{"formula": "InBiTeSe2", "sg": "P3m1", "xc": "HSE06+D3", "theoretical minimum direct energy gap [eV]": 1.07, "calculated density [g/cm^3]": 7.39, "energy above the lowest-energy combination of other phases [meV per atom]": 13}
{"formula": "GaAg2Se2I", "sg": "I-4m2", "xc": "HSE", "theoretical minimum direct energy gap [eV]": 0.99}
{"formula": "NbCa3LiN4", "sg": "I41/a", "xc": "HSE", "theoretical minimum direct energy gap [eV]": 2.89}
{"formula": "TiIn2OF4", "sg": "Pnma", "xc": "HSE", "theoretical minimum direct energy gap [eV]": 2.57}
{"formula": "thallous hydroxide", "sg": "Cmc21", "xc": "HSE06+D3", "theoretical minimum direct energy gap [eV]": 1.90, "calculated density [g/cm^3]": 7.24, "energy above the lowest-energy combination of other phases [meV per atom]": 28, "measured": "TlOH (phase not stated): density 7.44 g/cm³ (298 K)"}
{"formula": "indium(III) fluoride", "sg": "Imma", "xc": "HSE", "theoretical minimum direct energy gap [eV]": 6.32, "measured": "InF3 (R-3c): band gap 8.2 eV"}
{"formula": "K4ZrTe3Se", "sg": "Pnma", "xc": "HSE", "theoretical minimum direct energy gap [eV]": 3.13}
{"formula": "vanadium dioxide fluoride", "sg": "Pc", "xc": "HSE", "theoretical minimum direct energy gap [eV]": 3.18}
{"formula": "MgH3SCl3", "sg": "R3m", "xc": "r²SCAN", "theoretical minimum direct energy gap [eV]": 4.99}
{"formula": "ZnMnCaAs2", "sg": "P3m1", "xc": "HSE", "theoretical minimum direct energy gap [eV]": 1.54}
{"formula": "InZn2LiS4", "sg": "I-42m", "xc": "HSE", "theoretical minimum direct energy gap [eV]": 3.22, "calculated density [g/cm^3]": 3.73, "energy above the lowest-energy combination of other phases [meV per atom]": 8}
{"formula": "NbTiSbO6", "sg": "C2", "xc": "HSE", "theoretical minimum direct energy gap [eV]": 3.33}
{"formula": "Ag3Cs3Sb2", "sg": "R-3m", "xc": "GGA-PBEsol", "theoretical minimum direct energy gap [eV]": 1.37}
{"formula": "NbLi3S4", "sg": "P-43m", "xc": "r²SCAN+rVV10", "theoretical minimum direct energy gap [eV]": 3.36}
{"formula": "Tl3SI", "sg": "P4mm", "xc": "r²SCAN", "theoretical minimum direct energy gap [eV]": 1.36}
{"formula": "BaAu2S4O16", "sg": "C2/m", "xc": "r²SCAN+rVV10", "theoretical minimum direct energy gap [eV]": 2.30}
{"formula": "Lu2CBr2", "sg": "P-3m1", "xc": "HSE06+D3", "theoretical minimum direct energy gap [eV]": 1.79, "calculated density [g/cm^3]": 8.07}
{"formula": "CsInMo2O8", "sg": "P-3", "xc": "HSE", "theoretical minimum direct energy gap [eV]": 5.71}
{"formula": "CdHgGeTe4", "sg": "I-4", "xc": "HSE", "theoretical minimum direct energy gap [eV]": 1.14}
{"formula": "LuH6P3O6", "sg": "C2/m", "xc": "HSE", "theoretical minimum direct energy gap [eV]": 6.91}
{"formula": "CdTl2As2Te5", "sg": "R3m", "xc": "r²SCANh", "theoretical minimum direct energy gap [eV]": 1.03, "calculated density [g/cm^3]": 6.84}
{"formula": "CaZnTi2O6", "sg": "R3", "xc": "r²SCAN", "theoretical minimum direct energy gap [eV]": 3.42}
{"formula": "NaSbP2S6", "sg": "P21", "xc": "HSE", "theoretical minimum direct energy gap [eV]": 3.11, "theoretical band gap with SOC [eV]": 2.92}
{"formula": "calcia", "sg": "P63/mmc", "xc": "HSE", "theoretical minimum direct energy gap [eV]": 5.56, "measured": "CaO (NaCl type, Fm-3m): smallest direct gap 6.88 eV (single crystal, 2 K, direct gap at X point)"}